Computed values

r2SCAN-D4//ωB97X-D3(BJ) run on gas-phase dissociative ionization e⁻ + SnMe3(NSi2H6) → SnMe2(NSi2H6) + CH3⁺ + 2 e⁻ (remark: not checked against measurements) finished: thermochemical threshold energy at 0 K = 12.80 eV